First-principles data

Formula, Space group, Theory, Stabilization energy of the lowest collinear or noncollinear state relative to the ferromagnet [meV per magnetic atom]
hexagonal intermetallic Sc2Fe3Al, #194, DFT (r2SCAN), 22
monoclinic Ni4Li3SbO8, #12, r2SCAN+rVV10, 83
orthorhombic BaCr2O4 (barium chromium oxide), #59, DFT (r2SCAN), 35
EuZnGe, P63/mmc, r2SCAN+rVV10, 0.0